Calculated properties

According to DFT-r2SCAN, Sn incorporated on the In sublattice in cubic ScIr2In in Fm-3m (on 1 of 8 sublattice sites) has a lattice parameter a of 6.418 angstrom, a mean dopant-site bond length (CN = 8) of 2.761 angstrom and a ΔV_atom/V_atom of 0.089 %.

According to r2SCAN+D3(BJ)-ATM, NbGe2 in P6422 has a near-Fermi-level density of states (DOS, window half-width ≈ 0.4 eV) of 0.330 states/eV per atom.

At the HISS level, N incorporated on the O sublattice (next to 2 In and 1 Ir) in monoclinic IrInO4 in P21/c (on 1 of 16 sublattice sites) shows a near-Fermi-level density of states (DOS, window half-width ≈ 0.4 eV) of 0.118 states/eV per atom.

At the DFT-PBEsol level, the (001) surface of tetragonal Co2Ni in I41/amd (t_film = 15.5 Å) shows a γ_surf of 2.8 J/m2.

According to SOGGA, a neutral native S interstitial in orthorhombic BaZnOS in Pca21 (32 atoms per supercell, pure elements as reference) (remark: doubtful: it includes the strain energy of another functional's geometry) has a ΔEf of 0.3 eV.

At the DFT-r2SCAN level, RbPdF6 in R-3m shows an average volume per atom of 16 Å³/atom.

According to r2SCAN+SOC, La incorporated on the Y sublattice in orthorhombic YCu3Al2 in Cmcm (on 1 of 4 sublattice sites) (remark: doubtful: it includes the strain energy of another functional's geometry) has an energy of substitution of -0.1 eV.

At the vdW-DF level, a neutral Pt vacancy (site 2 of 4) in Hf2TaPt9 in P4/mmm (24-atom cell, from the pure elements) (remark: doubtful: it includes the strain energy of another functional's geometry) shows a ΔEf of 1.4 eV.

At the PBEsol+D3(BJ) level, Se incorporated on the O sublattice (4-fold site) in orthorhombic Pb3O4 in Pbam (on 1 of 16 sublattice sites) (remark: doubtful: it includes the strain energy of another functional's geometry) shows an energy of substitution of 2.8 eV.

According to DFT (LDA), the (10-10) surface of trigonal CaLa2Te3 in P-3m1 (t_film = 15.5 Å) (remark: doubtful: it includes the strain energy of another functional's geometry) has a γ_surf of 1.0 J/m2.

According to DFT-r2SCAN, the (11-20) surface of Cs4ZnAs2 in R-3m (15.4 Å film) has an IP of 2.4 eV.

At the DFT-r2SCAN level, monoclinic ordered Al0.5Ga0.5NbO4 in Cm shows a mixing energy relative to GaNbO4 and AlNbO4 in the C2/m structure of 5.162 meV atom⁻¹.

According to DFT-HSE06, Cd incorporated on the In sublattice in cubic MgAuIn in F-43m (on 1 of 16 sublattice sites) (remark: doubtful) has an energy of substitution of 0.3 eV.

According to DFT-r2SCAN, Bi incorporated on the Sn sublattice in orthorhombic K2CdSn in Cmcm (on 1 of 8 sublattice sites) has a lattice parameter a of 10.86 angstrom, a lattice parameter b of 8.695 angstrom, a lattice constant c of 6.374 angstrom, a mean dopant-site bond length (CN = 2) of 2.889 angstrom and a ΔV_atom/V_atom of -0.710 %.

According to DFT-HSE06, the (10-10) surface of Sc3As2S in P-3m1 (9.8 Å film) has a computed bandgap energy of 0.0 eV.

According to DFT-r2SCAN, the (110) surface of orthorhombic CaLaNiCu in Amm2 (t_film = 8.5 Å) has a γ_surf of 0.8 J/m2.